Computed values

Q: What does r²SCAN give for Er3Ga2 (I4/mcm, #140)?
A: The enthalpy of formation is -0.7 eV per atom.

Task: estimate the r²SCAN result for RbPb2F7 (Cmmm, #65).
Answer: 6s-projected local density of states at the Fermi level per eV per lead atom 0.53, 6p-projected local density of states at the Fermi level per eV per lead atom 0.032 and 2p-projected local density of states at the Fermi level per eV per fluorine atom 0.16

Q: What does r²SCAN give for Li6GeO4Br2 (F-43m)?
A: The V_zz at the Li nucleus is -0.44 ×10²¹ V/m², the EFG asymmetry parameter η at the Li site is 0.17, the Li quadrupolar coupling constant C_Q (absolute value) is 0.426 MHz, the highest Li NQR frequency is 0.214 MHz, the V_zz at the Ge nucleus is 0.00 ×10²¹ V/m² and the V_zz at the O nucleus is 9.46 ×10²¹ V/m².

Task: estimate the r²SCAN result for HoWO4Cl (C2/m).
Answer: enthalpy of formation -2.9 eV per atom

Q: What does r²SCAN give for Hf5Ga3 (P63/mcm)?
A: The reflectance at 450 nm is 49 %, the reflectance at 550 nm is 59 %, the reflectance at 633 nm is 53 % and the reflectance at 650 nm is 53 %.

Q: What does r²SCAN give for La2NiGa (P21/m)?
A: The Ni–Ga nearest-neighbor distance is 2.57 Å and the La–Ni nearest-neighbor distance is 2.64 Å.

Q: What does r²SCAN give for Sc4Ru3Cu (P4/mmm, #123)?
A: The shear modulus is 59.5 GPa, the E is 156 GPa, the Poisson's ratio σ is 0.31, the density is 6.92 g/cm3, the bulk modulus B is 137 GPa and the A_U is 0.12.

Q: What does r²SCAN give for FrZnF4 (I4/mcm)?
A: The V/N is 17 Å³ per atom.

Q: What does r²SCAN give for V2Ru2Ge (R-3m)?
A: The 3d-projected local density of states at the Fermi level per eV per vanadium atom is 0.64, the 4d-projected local density of states at the Fermi level per eV per ruthenium atom is 0.41, the 4s-projected local density of states at the Fermi level per eV per germanium atom is 0.011 and the 4p-projected local density of states at the Fermi level per eV per germanium atom is 0.033.

Q: What does r²SCAN give for Ca2PdAl3 (R-3m)?
A: The enthalpy of formation is -0.6 eV per atom.

Q: What does r²SCAN give for BaSr3Zn3 (R-3m, #166)?
A: The volume magnetization μ_0M is 0.016 T and the degree of spin polarisation at the Fermi energy is 10 %.

Q: What does r²SCAN give for Ni9InSi2 (P4/mmm, #123)?
A: The number of 3p electrons per silicon atom in filled states is 3.0 and the E_F-referenced center of mass of the occupied Si 3p partial DOS is -5.03 eV.